DFT results

HfSnO4 (C2/m), (110) surface, 11.3 Å film / DFT-PBEsol / electron affinity: 4.93 eV